DFT results

HISS predicts that N on O's site with added H near the interface of amorphous HfO2 on amorphous InGa3Zn2O8 (2.3 Å into the amorphous InGa3Zn2O8 from interface 1) (remark: one site in one model; a metastable level in HSE06; the same calculation in HSE06 missed its lab check) has a trap energy E_T − E_V for the +2/+1 transition, with respect to the a-InGa₃Zn₂O₈ valence band of 2.80 eV and a trap energy E_T − E_V for the +1/0 transition, with respect to the a-InGa₃Zn₂O₈ valence band of 1.30 eV.

HSE06 hybrid DFT gives oxygen interstitial near the heterointerface of an amorphous Al₂O₃ film on amorphous InGa₃Zn₂O₈ (d = 4.4 Å into a-InGa₃Zn₂O₈ (interface 1), coordination 1 In + 2 O for charge +2 and 1 Ga + 1 In + 1 Zn for charge -2) (remark: one site in one model; a metastable level; the defect moves or rebonds away from this site; its depth differs with its charge; this method missed its lab check) a trap energy E_T − E_V for the -1/-2 transition, with respect to the a-InGa₃Zn₂O₈ valence band of 1.24 eV, a conduction band minimum of amorphous InGa₃Zn₂O₈ minus the (-1/-2) charge transition level of 1.62 eV, a trap energy E_T − E_V for the -1/-2 transition, with respect to the a-Al₂O₃ valence band of 1.01 eV and a conduction band minimum of amorphous Al₂O₃ minus the (-1/-2) charge transition level of 4.43 eV.